crystal, system, functional, remark, "minimum segregation energy over all sites, referenced to an interstitial site in bulk Al₃Sc (negative = attractive) [eV]"
interstitial N at the Σ3 (112)[1-10] symmetric tilt grain boundary in L12 Al3Sc, one solute atom per 1.64 nm², PBEsol, not checked against measurements, -0.88